Computed values

Within optB86b-vdW, monolayer GaS on a polar monolayer of CuBiP2S6 (√3×√3 on 1×1 cells, rotated by 30°, the polar layer strained to fit, the polar layer's dipole towards GaS, which lies on its side with the Cu) (remark: not checked against measurements) is found to have an E_CBM(GaS) − E_CBM(polar layer) of 0.008 eV and a GaS CBM referenced to the vacuum level on the polar-layer side of -4.240 eV.

Within r2SCAN+rVV10, a GaSe monolayer on a polar single-layer CuBiP2Se6 substrate (√3×√3 on 1×1 cells, rotated by 30°, the polar layer strained to fit, the polar layer's dipole away from GaSe, which lies on its side without the Cu) (remark: not checked against measurements) is found to have an E_CBM(GaSe) − E_CBM(polar layer) of 0.715 eV and a GaSe CBM referenced to the vacuum level on the polar-layer side of -3.178 eV.